{"compound": "non-crystalline MoO3 bearing 4.1 surface OH per nm² as a stand-in for the native oxide of Mo metal in comparison with non-crystalline SiO2 bearing 4.1 surface OH per nm²", "system": "initial uptake of bis(2,4-dimethylpentadienyl)ruthenium with no inhibitor, under 10 Pa of precursor", "method": "transition-state theory on HSE06-D3(BJ)//r2SCAN+rVV10 (no better than guessing on published processes)", "remark": "r2SCAN+rVV10 missed its lab check on sticking probabilities; first steps on ideal surfaces, not a film's selectivity; one patch of a glass that a learned potential made; the slab has a lower form; this approach missed its lab check on selectivity; uptake on SiO2 is rough; uptake on oxidised Mo is rough", "log₁₀ of the uptake-rate ratio of oxidized Mo to SiO2 at 250 °C": -4.9, "log₁₀ of the uptake-rate ratio of oxidized Mo to SiO2 at 350 °C": -4.7}